DFT results

At the r²SCAN on HSE06 geometries level, Ta on Zr's site next to a vacancy of O in monoclinic ZrO2 (space group P21/c) (charge 0, spin 1/2, on the O site with 4 Zr at a mean 2.21 Å, about C1 symmetry, nucleus: Zr with 7 O at 2.05 to 2.27 Å, 3.42 Å from the atom with the most spin) shows a net spin on the atom (in its Voronoi cell) of 0.010 electrons.
According to DD-PBE0 on HSE06 geometries, a substitutional technetium impurity at the silicon site (TcSi) in β-Si3N4 (charge +1, spin 1, about Cs symmetry, nucleus: Si with 4 N at 1.72 to 1.76 Å, 3.23 Å from the atom with the most spin, mean of 2 alike) has a net spin on the atom (in its Voronoi cell) of 0.011 electrons.
At the HSE06 level, a substitutional calcium impurity at the gallium site (CaGa) in β-Ga2O3 (charge +1, spin 1, on the Ga site with 6 O at a mean 2.00 Å, about C1 symmetry, nucleus: Ga with 4 O at 1.81 to 1.88 Å, 3.59 Å from the atom with the most spin) shows a net spin on the atom (in its Voronoi cell) of -0.005 electrons, a net s spin on the atom (in its PAW sphere) of -0.004 electrons, a net p spin on the atom (in its PAW sphere) of -0.006 electrons and a net d spin on the atom (in its PAW sphere) of 0.003 electrons.
According to HSE06, the fluorine–yttrium complex (FO–YGe) in alpha-quartz GeO2 (space group P3121) (charge +1, spin 1/2, about C1 symmetry, nucleus: F with 1 Ge at 1.82 Å and 1 Y at 2.19 Å, part of the defect, 2.94 Å from the atom with the most spin) has a net spin on the atom (in its Voronoi cell) of -0.001 electrons.
At the r²SCAN on HSE06 geometries level, the oxygen–oxygen complex (OP–OP) in InP (charge +1, spin 1/2, about Cs symmetry, nucleus: P with 4 In at 2.56 to 2.63 Å, 4.46 Å from the atom with the most spin, mean of 2 alike) (remark: this charge is never the stable one) shows a net spin on the atom (in its Voronoi cell) of 0.019 electrons.
According to HSE06, Ba on Hf's site next to S on O's site in monoclinic HfO2 (space group P21/c) (charge +1, spin 1/2, on the O site with 3 Hf at a mean 2.08 Å, about C1 symmetry, nucleus: Hf with 6 O at 2.02 to 2.22 Å and 1 S at 2.48 Å, 2.48 Å from the atom with the most spin) (remark: this charge is never the stable one) has a net spin on the atom (in its Voronoi cell) of 0.003 electrons and a net p spin on the atom (in its PAW sphere) of -0.001 electrons.
According to r²SCAN on HSE06 geometries, the tantalum interstitial (Ta(i)) in α-Al2O3 (charge +2, spin 1/2, about Ci symmetry, nucleus: O with 4 Al at 1.88 to 2.20 Å and 1 Ta at 2.11 Å, 2.11 Å from the atom with the most spin, mean of 2 alike) (remark: this charge is never the stable one) has a net spin on the atom (in its Voronoi cell) of 0.058 electrons.
At the r²SCAN on HSE06 geometries level, the oxygen–zirconium complex (ON–ZrAl) in AlN (charge +1, spin 1/2, about Cs symmetry, nucleus: Zr with 4 N at 2.04 to 2.69 Å and 1 O at 2.20 Å, part of the defect and with the most spin) shows a net spin on the atom (in its Voronoi cell) of 0.638 electrons.
At the HSE06 level, a substitutional silver impurity at the silicon site (AgSi) in 4H-SiC (space group P63mc) (4H polytype, charge +1, spin 1, on the hexagonal site of Si, about C1 symmetry, nucleus: Si with 4 C at 1.85 to 1.89 Å, 1.85 Å from the atom with the most spin) shows a net spin on the atom (in its Voronoi cell) of 0.011 electrons, a net s spin on the atom (in its PAW sphere) of -0.002 electrons, a net p spin on the atom (in its PAW sphere) of -0.005 electrons and a net d spin on the atom (in its PAW sphere) of 0.010 electrons.
At the HSE06 level, the aluminum–yttrium complex (AlSi–YZr) in zircon-type ZrSiO4 (charge -1, spin 1/2, about Cs symmetry, nucleus: Si with 4 O at 1.61 to 1.63 Å, 4.02 Å from the atom with the most spin) shows a net spin on the atom (in its Voronoi cell) of 0.000 electrons.
According to PBEsol on HSE06 geometries, Mn on Si's site in zinc-blende SiGe (space group F-43m) (an ordered alloy, charge +1, spin 1, about Td symmetry, nucleus: Si with 4 Ge at 2.40 Å, 6.79 Å from the atom with the most spin, mean of 12 alike) (remark: may be spin-contaminated) has a net spin on the atom (in its Voronoi cell) of -0.004 electrons.
According to PBEsol on HSE06 geometries, the manganese–fluorine complex (Mn(Ga)–F(i)) in GaN (charge 0, spin 3/2, about Cs symmetry, nucleus: F with 1 Mn at 1.82 Å and 2 Ga at 2.04 Å, part of the defect, 1.82 Å from the atom with the most spin) has a net spin on the atom (in its Voronoi cell) of 0.017 electrons.
According to PBEsol on HSE06 geometries, a substitutional tin impurity at the yttrium site (SnY) in cubic Y2O3 (charge 0, spin 1/2, on the Y site with 6 O at a mean 2.28 Å, about S6 symmetry, nucleus: Y with 6 O at 2.25 to 2.33 Å, 4.0 Å from the atom with the most spin, mean of 6 alike) (remark: this charge is never the stable one) has a net spin on the atom (in its Voronoi cell) of 0.005 electrons.
At the PBEsol on HSE06 geometries level, the nitrogen–nitrogen complex (NO–NO) in ZrHfO4 (space group Pc) (polar orthorhombic phase, Hf and Zr in alternate (001) planes, charge -1, spin 1/2, on the O site with 2 Hf and 1 Zr at a mean 2.11 Å and the O site with 2 Hf and 2 Zr at a mean 2.19 Å, about C1 symmetry, nucleus: Zr with 5 O at 2.06 to 2.29 Å and 2 N at 2.09 to 2.21 Å, 2.21 Å from the atom with the most spin) (remark: this charge is never the stable one) shows a net spin on the atom (in its Voronoi cell) of -0.013 electrons.
At the r²SCAN on HSE06 geometries level, Zn on Sn's site next to Zn on Sn's site in rutile SnO2 (space group P42/mnm) (charge -3, spin 1/2, about Cs symmetry, nucleus: Sn with 6 O at 2.01 to 2.10 Å, 3.69 Å from the atom with the most spin) shows a net spin on the atom (in its Voronoi cell) of 0.000 electrons.
According to DD-PBE0 on HSE06 geometries, a substitutional platinum impurity at the gallium site (PtGa) in GaP (charge -2, spin 1/2, about Cs symmetry, nucleus: P with 1 Pt at 2.32 Å and 3 Ga at 2.33 to 2.34 Å, 2.32 Å from the atom with the most spin) has a net spin on the atom (in its Voronoi cell) of 0.189 electrons.
According to DD-PBE0 on HSE06 geometries, the phosphorus–vacancy pair (E center) (PGe–VGe) in Ge (at the measured lattice, charge 0, spin 1/2, about Cs symmetry, nucleus: Ge with 4 Ge at 2.45 to 2.46 Å, 4.16 Å from the atom with the most spin) (remark: probably depends on the cell's size; sensitive to the k-mesh) has a net spin on the atom (in its Voronoi cell) of 0.032 electrons.
According to DD-PBE0 on HSE06 geometries, the bismuth–vacancy pair (E center) (BiSi–VSi) in Si (charge 0, spin 1/2, about Cs symmetry, nucleus: Si with 3 Si at 2.34 to 2.35 Å, 3.85 Å from the atom with the most spin) (remark: the ground state is unsure; may be spin-contaminated) has a net spin on the atom (in its Voronoi cell) of -0.298 electrons.
According to r²SCAN on HSE06 geometries, Hf on La's site next to Hf on La's site in hexagonal La2O3 (space group P-3m1) (charge +1, spin 1/2, about C1 symmetry, nucleus: La with 7 O at 2.38 to 2.73 Å, 3.99 Å from the atom with the most spin) (remark: this charge is never the stable one) has a net spin on the atom (in its Voronoi cell) of 0.007 electrons.
At the r²SCAN on HSE06 geometries level, Mg on C's site next to interstitial C in C (space group Fd-3m) (charge -1, spin 1/2, about Cs symmetry, nucleus: C with 4 C at 1.38 to 1.55 Å, 1.38 Å from the atom with the most spin) shows a net spin on the atom (in its Voronoi cell) of -0.004 electrons.
According to PBEsol on HSE06 geometries, the magnesium–tin complex (MgSi–SnSi) in α-quartz SiO2 (space group P3221) (charge -1, spin 1/2, about C1 symmetry, nucleus: Si with 4 O at 1.60 to 1.63 Å, 3.37 Å from the atom with the most spin) (remark: HSE06, which gave the structure, may spread the hole too far) has a net spin on the atom (in its Voronoi cell) of 0.005 electrons.
At the HSE06 level, the nitrogen–titanium complex (NO–TiHf) in zircon-type HfSiO4 (charge 0, spin 1/2, about Cs symmetry, nucleus: Hf with 7 O at 2.10 to 2.28 Å and 1 N at 2.31 Å, 2.31 Å from the atom with the most spin) shows a net spin on the atom (in its Voronoi cell) of -0.009 electrons, a net p spin on the atom (in its PAW sphere) of -0.001 electrons and a net d spin on the atom (in its PAW sphere) of -0.010 electrons.